First-principles data

| compound | space group | case | functional | remark | result |
|---|---|---|---|---|---|
| Mg4La2AuAg | Amm2 | (110)-oriented surface, 6.0 Å thick | WC | doubtful | density of states within about 0.2 eV of the Fermi energy 0.842 states/eV per atom |
| Co7Pt3 | C2/m | (110)-oriented surface, 14.0 Å thick | r²SCAN | - | density of states within about 0.2 eV of the Fermi energy 0.784 states/eV per atom; spin polarization near the Fermi level -70.62 %; maximum site-projected spin moment 2.195 μ_B |
| Au6Ag5Sn | - | slab model of the (010) surface, ~9 Å slab cut parallel to the {11-20} planes of the hexagonal parent structure | LDA | - | density of states within about 0.2 eV of the Fermi energy 0.323 states/eV per atom |
| ordered RuGe0.5Si0.5 | Fm-3m | (110)-oriented surface, 8.4 Å thick | r²SCAN+SOC | doubtful | density of states within about 0.2 eV of the Fermi energy 0.387 states/eV per atom |
| TiRu6Si5 | Cmmm | (010)-oriented surface, 12.4 Å thick | r²SCAN+SOC | doubtful | density of states within about 0.2 eV of the Fermi energy 0.280 states/eV per atom |
| CaMgPt2Al | I-4m2 | (100)-oriented surface, 8.2 Å thick | rev-vdW-DF2 | doubtful | density of states within about 0.2 eV of the Fermi energy 0.349 states/eV per atom |
| Sn4Bi2P | R-3m | (10-11)-oriented surface, 7.4 Å thick | TM | doubtful | density of states within about 0.2 eV of the Fermi energy 0.447 states/eV per atom |
| BaIr2GaSn | P4/nmm | - | HSE06 | - | density of states within about 0.2 eV of the Fermi energy 0.332 states/eV per atom |